Calculated properties

When Sn2SiGeO8 (Pmmm, no. 47) (+1% biaxial strain parallel to (001)) is calculated with HSE06@PBE, the calculated band gap is 2.7 eV.